Calculated properties

We ran r2SCAN+D4 on orthorhombic C₃GaNd₃(201) (space group Pmma) and found that its E_surf is 1.41 J/m².
We ran r2SCAN+rVV10 on rhombohedral Hf₂Ru₃Sb₂ (space group R3m) and found that its magnetic moment per atom is 0.00 μB per atom.
We ran r2SCAN+rVV10 on the (110) surface of HgZn3Se4 (space group I-42m) and found that its E_surf is 0.48 J/m².
When ferroelectric perovskite CdO₃Ti (space group Pna2₁) (ion: O, by: vacancy, directions: 3) is calculated with a search for hops corrected in HSE06 (with a learned potential, which alone relaxed some or all structures) (remark: here with no correction for the supercell's size), the HSE06 hybrid-functional 3D percolation barrier for oxygen vacancy hopping is 0.39 eV.
We ran r2SCAN+rVV10 on orthorhombic Cl₃La₃N₂ (space group Cmcm) and found that its formation energy from the elements is -2.38 eV atom⁻¹.
When orthorhombic AuMgZn (space group Pnma) is calculated with r2SCAN+rVV10, the mean atomic volume is 17.3 Å³/atom.
When trigonal Ga₂Mg₂Se₅ (space group P3̄m1) is calculated with HSE06+D3, the formation energy from the elements is -1.05 eV atom⁻¹.
When tetragonal BeS₄Zn₃ (space group I4̄2m) is calculated with G0W0 from r2SCAN, the calculated G₀W₀ quasiparticle band gap is 4.47 eV.